Relaxed structures from a DFT study of AlH3(N(CH3)3) adsorbed on Al-terminated Al3Ti(110) precovered with 7.1 CH3 per nm²

They can include metastable forms and reference structures, such as a clean host or a free molecule. Learned potentials proposed many of the starting structures, and made any amorphous part.

A slab (Al67C13H42NTi18), relaxed in rev-vdW-DF2 with the first 48 atoms held:
141
Lattice="10.842 0 0 -2.7105 12.9145 0 0 0 30" pbc="T T F"
Al 1.355 2.152 6
Al 4.066 2.152 6
Al 6.776 2.152 6
Al 9.487 2.152 6
Al -1.355 6.457 6
Al 1.355 6.457 6
Al 4.066 6.457 6
Al 6.776 6.457 6
Al -1.355 10.762 6
Al 1.355 10.762 6
Al 4.066 10.762 6
Al 6.776 10.762 6
Al 0 0 7.355
Ti 2.711 0 7.355
Al 5.421 0 7.355
Ti 8.132 0 7.355
Ti 0 4.305 7.355
Al 2.71 4.305 7.355
Ti 5.421 4.305 7.355
Al 8.132 4.305 7.355
Al 0 8.61 7.355
Ti 2.711 8.61 7.355
Al 5.421 8.61 7.355
Ti 8.131 8.61 7.355
Al 1.355 2.152 8.71
Al 4.066 2.152 8.71
Al 6.776 2.152 8.71
Al 9.487 2.152 8.71
Al -1.355 6.457 8.71
Al 1.355 6.457 8.71
Al 4.066 6.457 8.71
Al 6.776 6.457 8.71
Al -1.355 10.762 8.71
Al 1.355 10.762 8.71
Al 4.066 10.762 8.71
Al 6.776 10.762 8.71
Ti 0 0 10.066
Al 2.711 0 10.066
Ti 5.421 0 10.066
Al 8.132 0 10.066
Al 0 4.305 10.066
Ti 2.71 4.305 10.066
Al 5.421 4.305 10.066
Ti 8.132 4.305 10.066
Ti 0 8.61 10.066
Al 2.711 8.61 10.066
Ti 5.421 8.61 10.066
Al 8.131 8.61 10.066
Al 6.768 2.122 11.344
Al 4.047 2.166 11.33
Al 6.777 6.463 11.277
Al 1.332 2.193 11.449
Al 1.4 6.433 11.43
Al -1.349 6.457 11.448
Al -1.345 10.794 11.359
Al 4.033 10.753 11.42
Al 6.779 10.762 11.407
Al 9.481 2.151 11.547
Al 4.095 6.439 11.508
Al 1.332 10.747 11.574
Ti 2.743 8.585 12.688
Ti 8.168 8.604 12.711
Ti 5.403 12.853 12.664
Ti 2.677 0.004 12.751
Al 8.046 4.298 12.781
Ti -0.046 4.389 12.801
Al 2.702 12.874 12.827
Al 0.004 0.012 12.851
Al 2.684 4.29 12.947
Al 0.043 8.428 12.948
Al 5.455 8.741 12.869
Ti 5.432 4.265 12.995
Al 6.808 6.545 13.809
Al 6.999 1.971 13.94
Al -1.279 10.625 13.948
Al 4.023 1.994 13.96
Al 1.313 2.063 14.176
Al 1.484 6.367 14.243
Al 3.932 10.78 14.191
Al 4.159 6.872 14.35
Al 6.791 10.704 14.262
H -0.7 3.478 14.515
Al 9.445 6.524 14.479
Al 9.139 0.561 14.928
H 5.354 4.845 14.861
H 0.327 12.663 14.871
C 9.749 4.443 14.964
Al 1.964 9.031 15.059
C -0.21 11.732 15.217
H 8.738 4.165 15.314
Al 5.511 3.273 15.587
H 6.851 2.215 15.734
H 0.577 11.15 15.713
H 4.244 2.136 15.764
H -0.469 4.598 15.858
H -0.906 12.095 15.991
H 5.167 8.415 16.128
C 3.623 11.392 16.114
C 1.366 2.268 16.183
C 1.562 5.954 16.242
C 4.838 7.366 16.208
H 2.609 11.807 16.237
H 1.537 4.859 16.328
C 7.048 10.502 16.272
H 4.326 12.219 16.287
H 2.212 2.932 16.414
C 9.097 7.112 16.382
H -1.484 8.176 16.498
H 7.241 9.434 16.453
H 0.467 2.696 16.642
H 5.715 6.796 16.557
H 8.014 7.05 16.582
H 7.923 11.057 16.648
H 1.573 1.296 16.658
H 2.484 6.304 16.718
H 0.726 6.368 16.817
C 9.351 0.882 16.876
H 3.786 10.635 16.897
H 6.175 10.802 16.87
H 4.081 7.335 17.009
C 1.454 9.114 16.976
H 9.3 1.957 17.108
H -1.226 6.532 17.162
H 0.471 8.657 17.153
H 10.292 0.491 17.285
H 8.523 0.377 17.399
H 6.863 5.32 17.429
H 1.434 10.14 17.369
N 5.623 3.598 17.6
H 7.737 3.761 17.557
H 4.391 5.327 17.589
H 2.193 8.551 17.568
H 6.531 1.704 17.931
H 3.527 3.785 17.871
C 6.874 4.338 17.917
H 4.747 1.714 18.039
C 4.439 4.356 18.09
C 5.66 2.272 18.28
H 6.96 4.48 19.007
H 4.52 4.508 19.179
H 5.728 2.426 19.369

A slab (Al67C13H42NTi18), relaxed in rev-vdW-DF2 with the first 48 atoms held:
141
Lattice="10.842 0 0 -2.7105 12.9145 0 0 0 30" pbc="T T F"
Al 1.355 2.152 6
Al 4.066 2.152 6
Al 6.776 2.152 6
Al 9.487 2.152 6
Al -1.355 6.457 6
Al 1.355 6.457 6
Al 4.066 6.457 6
Al 6.776 6.457 6
Al -1.355 10.762 6
Al 1.355 10.762 6
Al 4.066 10.762 6
Al 6.776 10.762 6
Al 0 0 7.355
Ti 2.711 0 7.355
Al 5.421 0 7.355
Ti 8.132 0 7.355
Ti 0 4.305 7.355
Al 2.71 4.305 7.355
Ti 5.421 4.305 7.355
Al 8.132 4.305 7.355
Al 0 8.61 7.355
Ti 2.711 8.61 7.355
Al 5.421 8.61 7.355
Ti 8.131 8.61 7.355
Al 1.355 2.152 8.71
Al 4.066 2.152 8.71
Al 6.776 2.152 8.71
Al 9.487 2.152 8.71
Al -1.355 6.457 8.71
Al 1.355 6.457 8.71
Al 4.066 6.457 8.71
Al 6.776 6.457 8.71
Al -1.355 10.762 8.71
Al 1.355 10.762 8.71
Al 4.066 10.762 8.71
Al 6.776 10.762 8.71
Ti 0 0 10.066
Al 2.711 0 10.066
Ti 5.421 0 10.066
Al 8.132 0 10.066
Al 0 4.305 10.066
Ti 2.71 4.305 10.066
Al 5.421 4.305 10.066
Ti 8.132 4.305 10.066
Ti 0 8.61 10.066
Al 2.711 8.61 10.066
Ti 5.421 8.61 10.066
Al 8.131 8.61 10.066
Al 1.374 10.776 11.319
Al 4.062 2.139 11.408
Al 9.471 2.126 11.363
Al 1.333 2.168 11.424
Al 4.044 6.446 11.438
Al -1.342 6.467 11.444
Al 1.356 6.482 11.354
Al 6.786 6.46 11.423
Al 6.778 10.745 11.436
Al -1.363 10.765 11.444
Al 4.09 10.773 11.383
Al 6.795 2.163 11.462
Ti 2.734 0.025 12.686
Ti 5.35 4.294 12.68
Ti 2.772 8.668 12.676
Ti 8.152 0.017 12.831
Al 8.061 4.33 12.827
Al 0.07 8.745 12.756
Al -2.689 12.901 12.814
Ti -0.039 4.384 12.878
Ti 8.198 8.56 12.868
Al 5.456 0.096 12.984
Al 2.659 4.272 12.959
Al 5.483 8.552 12.97
Al 9.439 2.173 13.947
Al 1.412 6.749 14.008
Al 1.346 10.855 13.961
Al 4.055 10.759 14.09
Al 1.32 2.149 14.227
Al 4.029 2.146 14.194
Al 6.667 6.313 14.228
Al 4.013 6.423 14.218
Al 9.47 6.418 14.196
Al 6.78 10.699 14.177
Al 6.673 2.518 14.313
Al -1.311 11.126 14.286
H 8.435 8.928 14.984
H 8.313 0.015 15.192
H 0.053 4.28 15.231
C 9.118 8.092 15.287
C 9.095 0.79 15.396
Al 2.445 8.927 15.399
C -0.661 5.074 15.542
H 1.236 7.447 15.59
H -0.764 8.545 15.564
H 1.226 10.168 15.575
H 10.021 0.267 15.663
H 3.695 10.407 15.725
H 4.051 4.603 16.019
H 9.331 4.562 16.016
C 3.544 5.582 16.038
C 4.166 1.361 16.071
H 3.312 0.689 16.218
H 5.085 0.763 16.162
C 1.11 2.216 16.244
H 2.471 5.379 16.183
H 8.639 7.694 16.192
H 5.911 9.389 16.188
C 6.542 10.289 16.152
H 8.722 1.327 16.277
C 6.894 2.804 16.294
H -0.119 5.666 16.299
C 6.769 6.253 16.255
C -1.231 11.32 16.296
H 7.831 3.325 16.541
H -0.305 11.859 16.546
H 0.109 2.535 16.567
H 6.063 3.445 16.624
H 5.998 5.573 16.634
H 1.31 1.232 16.69
H 1.842 2.929 16.658
H 7.729 5.902 16.657
H 6.574 7.26 16.661
H 7.479 10.062 16.674
H 6.029 11.104 16.687
H -2.079 11.907 16.677
H -1.221 10.356 16.826
H 6.847 1.877 16.882
H 4.155 2.122 16.865
H 3.916 6.124 16.919
N 2.525 8.924 17.554
H 2.655 11.047 17.578
H 4.333 7.796 17.673
H 4.532 9.567 17.748
H 1.979 6.888 17.845
H 0.61 8.033 17.773
H 1.004 10.397 17.782
C 2.058 10.253 18.043
C 1.634 7.885 18.138
C 3.908 8.726 18.066
H 2.176 10.293 19.139
H 1.647 7.972 19.238
H 3.889 8.678 19.168

A slab (Al67C13H42NTi18), relaxed in rev-vdW-DF2 with the first 48 atoms held:
141
Lattice="10.842 0 0 -2.7105 12.9145 0 0 0 30" pbc="T T F"
Al 1.355 2.152 6
Al 4.066 2.152 6
Al 6.776 2.152 6
Al 9.487 2.152 6
Al -1.355 6.457 6
Al 1.355 6.457 6
Al 4.066 6.457 6
Al 6.776 6.457 6
Al -1.355 10.762 6
Al 1.355 10.762 6
Al 4.066 10.762 6
Al 6.776 10.762 6
Al 0 0 7.355
Ti 2.711 0 7.355
Al 5.421 0 7.355
Ti 8.132 0 7.355
Ti 0 4.305 7.355
Al 2.71 4.305 7.355
Ti 5.421 4.305 7.355
Al 8.132 4.305 7.355
Al 0 8.61 7.355
Ti 2.711 8.61 7.355
Al 5.421 8.61 7.355
Ti 8.131 8.61 7.355
Al 1.355 2.152 8.71
Al 4.066 2.152 8.71
Al 6.776 2.152 8.71
Al 9.487 2.152 8.71
Al -1.355 6.457 8.71
Al 1.355 6.457 8.71
Al 4.066 6.457 8.71
Al 6.776 6.457 8.71
Al -1.355 10.762 8.71
Al 1.355 10.762 8.71
Al 4.066 10.762 8.71
Al 6.776 10.762 8.71
Ti 0 0 10.066
Al 2.711 0 10.066
Ti 5.421 0 10.066
Al 8.132 0 10.066
Al 0 4.305 10.066
Ti 2.71 4.305 10.066
Al 5.421 4.305 10.066
Ti 8.132 4.305 10.066
Ti 0 8.61 10.066
Al 2.711 8.61 10.066
Ti 5.421 8.61 10.066
Al 8.131 8.61 10.066
Al 9.478 2.159 11.279
Al 1.365 10.757 11.282
Al 4.079 2.141 11.44
Al 1.363 6.444 11.426
Al 4.075 6.422 11.373
Al 9.472 6.436 11.424
Al -1.322 10.742 11.437
Al 4.061 10.773 11.449
Al 6.785 10.795 11.415
Al 1.345 2.127 11.455
Al 6.786 2.185 11.46
Al 6.747 6.497 11.459
Ti 8.157 0.019 12.719
Ti -0.02 4.287 12.708
Ti 2.725 8.591 12.712
Ti 8.166 8.668 12.737
Ti 0.023 12.863 12.716
Ti 5.395 4.331 12.847
Al 5.466 0.033 12.935
Al 2.663 4.206 12.913
Al 8.1 4.367 12.947
Al 0.014 8.525 12.946
Al 5.441 8.713 12.925
Al -2.669 12.842 12.942
Al 9.494 2.142 13.837
Al 1.376 10.749 13.841
Al 4.075 6.522 13.99
Al 4.048 2.02 14.194
Al -1.304 6.374 14.216
Al 1.398 6.481 14.235
Al 6.858 6.659 14.178
Al 6.794 10.798 14.225
Al 1.295 2.161 14.283
Al 6.843 2.154 14.261
Al -1.285 10.667 14.295
Al 4.025 10.747 14.27
H 5.232 4.263 15.104
C 4.528 5.099 15.374
H 3.606 4.626 15.738
C 6.652 7.403 16.047
C 4.106 1.493 16.148
C 6.853 11.472 16.134
C 7.252 2.387 16.226
H 5.011 5.612 16.219
C 9.389 5.805 16.154
C 1.631 6.736 16.226
H 5.677 7.9 16.178
H 7.441 8.161 16.185
H 3.281 0.794 16.348
C 0.926 2.18 16.264
H 8.457 5.245 16.313
C -0.879 10.415 16.257
C 3.693 10.627 16.256
H 7.782 12.034 16.311
H 6.008 12.153 16.314
H 5.048 0.972 16.374
H 8.228 2.877 16.376
H -0.611 5.138 16.391
H 0.048 9.83 16.379
H -0.092 2.537 16.488
H 2.591 7.218 16.468
H 2.738 10.126 16.481
H 0.824 7.383 16.603
H 1.031 1.169 16.69
H 7.284 1.413 16.742
H 6.485 3.014 16.704
H 4.492 10.053 16.75
H 3.664 11.633 16.704
H 3.999 2.358 16.821
H 1.631 2.849 16.784
H 1.581 5.772 16.757
H 6.765 6.649 16.84
H 9.41 6.659 16.848
H -1.689 9.872 16.767
H -0.735 11.382 16.765
H 6.8 10.647 16.861
H 2.961 4.213 18.264
H 4.409 6.537 18.442
H 5.414 3.16 18.728
H 6.361 4.676 18.791
Al 3.468 5.45 19.166
C 5.904 3.881 19.394
H 6.69 3.365 19.974
N 4.891 4.472 20.299
H 2.477 5.969 20.321
H 3.748 2.699 20.392
H 6.009 6.235 20.614
C 4.236 3.399 21.082
C 5.538 5.443 21.21
H 4.98 2.857 21.691
H 3.476 3.843 21.737
H 6.304 4.942 21.827
H 4.777 5.891 21.861

A slab (Al67C13H42NTi18), relaxed in rev-vdW-DF2 with the first 48 atoms held:
141
Lattice="10.842 0 0 -2.7105 12.9145 0 0 0 30" pbc="T T F"
Al 1.355 2.152 6
Al 4.066 2.152 6
Al 6.776 2.152 6
Al 9.487 2.152 6
Al -1.355 6.457 6
Al 1.355 6.457 6
Al 4.066 6.457 6
Al 6.776 6.457 6
Al -1.355 10.762 6
Al 1.355 10.762 6
Al 4.066 10.762 6
Al 6.776 10.762 6
Al 0 0 7.355
Ti 2.71 0 7.355
Al 5.421 0 7.355
Ti 8.132 0 7.355
Ti 0 4.305 7.355
Al 2.71 4.305 7.355
Ti 5.421 4.305 7.355
Al 8.132 4.305 7.355
Al 0 8.61 7.355
Ti 2.71 8.61 7.355
Al 5.421 8.61 7.355
Ti 8.132 8.61 7.355
Al 1.355 2.152 8.71
Al 4.066 2.152 8.71
Al 6.776 2.152 8.71
Al 9.487 2.152 8.71
Al -1.355 6.457 8.71
Al 1.355 6.457 8.71
Al 4.066 6.457 8.71
Al 6.776 6.457 8.71
Al -1.355 10.762 8.71
Al 1.355 10.762 8.71
Al 4.066 10.762 8.71
Al 6.776 10.762 8.71
Ti 0 0 10.066
Al 2.71 0 10.066
Ti 5.421 0 10.066
Al 8.132 0 10.066
Al 0 4.305 10.066
Ti 2.71 4.305 10.066
Al 5.421 4.305 10.066
Ti 8.132 4.305 10.066
Ti 0 8.61 10.066
Al 2.71 8.61 10.066
Ti 5.421 8.61 10.066
Al 8.132 8.61 10.066
Al 9.477 2.159 11.281
Al 1.365 10.756 11.282
Al 4.077 2.139 11.432
Al 1.363 6.444 11.427
Al 4.073 6.422 11.372
Al 9.47 6.437 11.425
Al -1.322 10.743 11.436
Al 4.061 10.773 11.448
Al 6.786 10.797 11.416
Al 1.344 2.127 11.455
Al 6.784 2.184 11.462
Al 6.744 6.498 11.465
Ti 8.156 0.021 12.72
Ti -0.025 4.29 12.709
Ti 2.725 8.592 12.712
Ti 8.165 8.67 12.736
Ti 0.022 12.859 12.716
Ti 5.39 4.33 12.844
Al 5.465 0.028 12.927
Al 2.658 4.211 12.905
Al 0.015 8.522 12.948
Al 5.44 8.715 12.928
Al -2.671 12.846 12.946
Al 8.096 4.373 12.953
Al 9.487 2.146 13.84
Al 1.376 10.746 13.841
Al 4.075 6.522 13.987
Al 4.043 2.026 14.162
Al -1.307 6.383 14.221
Al 1.397 6.475 14.243
Al 6.858 6.669 14.194
Al 6.794 10.799 14.227
Al 1.287 2.18 14.283
Al 6.837 2.163 14.272
Al -1.285 10.665 14.295
Al 4.023 10.752 14.271
H 5.212 4.239 15.074
C 4.523 5.086 15.357
H 3.598 4.617 15.722
C 4.095 1.433 16.095
C 6.618 7.393 16.066
C 6.858 11.477 16.135
C 7.218 2.382 16.244
H 5.033 5.561 16.207
C 9.393 5.838 16.165
C 1.672 6.717 16.233
H 5.64 7.891 16.174
H 7.401 8.153 16.221
H 3.262 0.739 16.279
H 5.034 0.9 16.301
C 0.948 2.197 16.27
H 8.464 5.276 16.342
C -0.879 10.41 16.257
C 3.698 10.652 16.262
H 7.791 12.034 16.309
H 6.018 12.164 16.311
H 8.192 2.875 16.4
H -0.602 5.18 16.408
H 0.046 9.821 16.378
H -0.053 2.597 16.503
H 2.621 7.231 16.453
H 2.735 10.169 16.494
H 0.857 7.341 16.633
H 1.011 1.179 16.686
H 7.261 1.397 16.738
H 6.451 2.998 16.74
H 3.689 11.663 16.701
H 4 2.289 16.781
H 1.686 2.829 16.79
H 1.667 5.757 16.772
H 9.411 6.703 16.845
H -1.691 9.868 16.768
H 4.491 10.07 16.756
H -0.731 11.376 16.767
H 6.716 6.634 16.856
H 6.801 10.654 16.864
H 3.176 3.944 18.28
H 5.685 4.977 18.637
H 4.678 1.614 18.866
H 6.277 2.35 19.162
Al 4.246 4.624 19.273
C 5.377 1.947 19.644
H 5.652 1.089 20.281
H 2.811 2.162 20.29
H 3.666 5.624 20.392
N 4.739 3.009 20.459
H 6.583 3.862 21.033
C 3.501 2.482 21.081
C 5.679 3.461 21.509
H 3.735 1.626 21.735
H 3.027 3.278 21.67
H 5.205 4.253 22.102
H 5.954 2.618 22.166

A slab (Al66C10H30Ti18), relaxed in rev-vdW-DF2 with the first 48 atoms held:
124
Lattice="10.842 0 0 -2.7105 12.9145 0 0 0 30" pbc="T T F"
Al 1.355 2.152 6
Al 4.066 2.152 6
Al 6.776 2.152 6
Al 9.487 2.152 6
Al -1.355 6.457 6
Al 1.355 6.457 6
Al 4.066 6.457 6
Al 6.776 6.457 6
Al -1.355 10.762 6
Al 1.355 10.762 6
Al 4.066 10.762 6
Al 6.776 10.762 6
Al 0 0 7.355
Ti 2.711 0 7.355
Al 5.421 0 7.355
Ti 8.132 0 7.355
Ti 0 4.305 7.355
Al 2.71 4.305 7.355
Ti 5.421 4.305 7.355
Al 8.132 4.305 7.355
Al 0 8.61 7.355
Ti 2.711 8.61 7.355
Al 5.421 8.61 7.355
Ti 8.131 8.61 7.355
Al 1.355 2.152 8.71
Al 4.066 2.152 8.71
Al 6.776 2.152 8.71
Al 9.487 2.152 8.71
Al -1.355 6.457 8.71
Al 1.355 6.457 8.71
Al 4.066 6.457 8.71
Al 6.776 6.457 8.71
Al -1.355 10.762 8.71
Al 1.355 10.762 8.71
Al 4.066 10.762 8.71
Al 6.776 10.762 8.71
Ti 0 0 10.066
Al 2.711 0 10.066
Ti 5.421 0 10.066
Al 8.132 0 10.066
Al 0 4.305 10.066
Ti 2.71 4.305 10.066
Al 5.421 4.305 10.066
Ti 8.132 4.305 10.066
Ti 0 8.61 10.066
Al 2.711 8.61 10.066
Ti 5.421 8.61 10.066
Al 8.131 8.61 10.066
Al 4.069 6.456 11.276
Al 4.071 10.761 11.276
Al 1.352 2.118 11.423
Al 6.785 2.149 11.418
Al 4.064 2.17 11.417
Al 9.495 2.175 11.42
Al -1.343 6.475 11.426
Al 6.772 6.457 11.442
Al -1.344 10.742 11.424
Al 6.771 10.764 11.441
Al 1.379 6.449 11.453
Al 1.383 10.768 11.453
Ti 8.135 0.004 12.714
Ti 5.423 4.31 12.71
Ti 2.756 8.609 12.721
Ti 8.135 8.609 12.741
Ti 0.018 4.33 12.756
Ti 0.02 12.878 12.75
Al 5.416 0.062 12.918
Al 2.703 4.251 12.909
Al 5.461 8.61 12.947
Al 8.129 12.848 12.946
Al 8.127 4.363 12.953
Al 0.036 8.61 12.956
Al 4.068 6.447 13.836
Al 4.066 10.777 13.836
Al 9.504 2.227 14.145
Al 1.383 2.044 14.157
Al 6.804 2.088 14.187
Al 4.102 2.241 14.191
Al -1.346 6.499 14.227
Al -1.344 10.719 14.23
Al 1.417 6.374 14.283
Al 6.729 6.458 14.26
Al 6.73 10.757 14.255
Al 1.417 10.851 14.285
C 1.322 1.283 16.033
C 9.542 3.026 16.009
C 6.807 1.419 16.098
C 4.011 2.908 16.097
H -0.424 3.684 16.131
H 2.191 0.625 16.189
H 0.411 0.678 16.158
H 3.095 3.496 16.247
H 8.637 3.631 16.167
C 1.895 6.261 16.241
C 6.296 6.372 16.232
C -1.311 6.844 16.216
C -1.316 10.367 16.217
C 6.289 10.843 16.226
C 1.887 10.973 16.244
H 5.905 0.818 16.281
H 7.685 0.778 16.269
H 4.873 3.566 16.286
H 2.903 5.842 16.394
H 5.271 6.026 16.437
H 5.267 11.196 16.43
H 2.891 11.4 16.396
H -0.413 7.413 16.489
H 8.659 7.432 16.525
H -0.416 9.803 16.491
H 8.656 9.772 16.521
H 6.983 5.67 16.731
H 1.885 7.265 16.694
H 6.416 7.362 16.698
H 6.399 9.849 16.687
H 1.883 9.971 16.704
H 6.981 11.536 16.731
H 1.337 2.069 16.801
H 4.028 2.091 16.833
H 6.83 2.243 16.827
H 9.586 2.243 16.78
H 1.186 5.623 16.79
H 9.535 5.897 16.776
H -1.32 11.312 16.78
H 1.171 11.609 16.787
